Simulation summary

| compound | symmetry | method | result |
|---|---|---|---|
| Sc2MnSn2 | C2/m | DFT-r2SCAN | volume 22.0 Å³/atom |
| NaAgCdSe2 | P3m1 | DFT-HSE06 | theoretical least direct gap 0.78 eV; theoretical band gap with spin-orbit coupling 0.70 eV; theoretical least direct gap with spin-orbit coupling 0.70 eV |
| K2SrF6 | P-1 | DFT-r2SCAN | energy above hull 75 meV/atom; cohesive energy 3.68 eV/atom; density 3.17 g/cm³ |
| Ra2PtPuO6 | Fm-3m | r²SCAN+U | theoretical band gap 1.25 eV |
| Nb3Ga2 | P4/mbm | DFT-r2SCAN | mean Bader basin volume (Nb) 16.7 Å³; mean Bader basin volume (Ga) 16.8 Å³ |
| NaCaBeSi2O6F | P212121 | DFT-r2SCAN | nearest neighbours (Be–F) 1.59 Å; nearest neighbours (Be–O) 1.59 Å; nearest neighbours (Si–O) 1.59 Å; nearest neighbours (Na–O) 2.33 Å; nearest neighbours (Ca–O) 2.34 Å |
| Ba2NdMoO6 | P-1 | r²SCAN+U | electron mass (at 39° from the normal to the bc plane) 0.63 m_e; electron mass (at 24° from the normal to the ab plane) 0.65 m_e; electron mass (at 44° from b) 41 m_e |
| Rh6CuGa5 | Cmmm | DFT-r2SCAN | resistivity times mean free path along worst axis 20.6 ×10⁻¹⁶ Ω m² |